Calculated properties

crystal  space group  case  theory  remark  surface energy [J/m²]
TaNbP₂ (010)  Pc, monoclinic  d_slab = 14.1 Å  GGA-PBEsol  -  2.63
C1b MnPtSb (110)  -  d_slab = 11.0 Å  BLYP  doubtful: it includes the strain energy of another functional's geometry  0.61
Pt2Mo-type VNi₂ (001)  Immm, orthorhombic  d_slab = 7.5 Å  PET-OMAD-S (machine-learned potential)  -  2.74
strontium pernitride (110)  I4/mmm, tetragonal  d_slab = 13.6 Å  GGA-PBEsol  doubtful: it includes the strain energy of another functional's geometry  0.44
purple gold (AuAl₂)  -  (111)-oriented surface, d_slab = 13.9 Å  LDA  -  1.26
TlSe-type TlInS2  I4/mcm  (100) surface, 7.7 Å film  r2SCAN+rVV10  -  0.34
MoMn (010)  Cmmm, orthorhombic  d_slab = 10.6 Å  GGA-PBEsol  doubtful  2.90
SnSiO₄ (100)  P2₁, monoclinic  d_slab = 9.3 Å  GGA-PBE  -  0.35